First-principles data

crystal & symmetry & case & method & remark & result \\
\hline
BaCu₄As₂ & R3̄m, rhombohedral & (101̄1) surface plane, top layer Cu, then As & DFT-r2SCAN & - & work function 3.58 eV \\
high-pressure clinoenstatite (MgSiO3) & C2/c & interstitial O & r2SCAN with HSE06 band edges & - & unpaired electrons (charge +1) 1; unpaired electrons (charge 0) 0.00; unpaired electrons (charge -1) 1; unpaired electrons (charge -2) 0.00 \\
Hf₂RhIrAs₂ & Pm, monoclinic & C_As center, Wyckoff site 1b, x = 0.12, y = 0.5, z = 0.88, growth conditions minimizing the defect formation energy & r2SCAN with HSE06 band edges & further charges may be stable & formation energy with Fermi level at valence band top (charge 0) 5.29 eV; formation energy with Fermi level at valence band top (charge -1) 5.42 eV \\
NaBS2O8 & P2/c & O vacancy, site 4g at 0.33 0.34 0.81, in the growth that favours it most & r2SCAN with HSE06 band edges & further charges may be stable & formation energy with Fermi level at valence band top (charge +2) -2.58 eV; formation energy with Fermi level at valence band top (charge +1) -0.43 eV; formation energy with Fermi level at valence band top (charge 0) 1.51 eV \\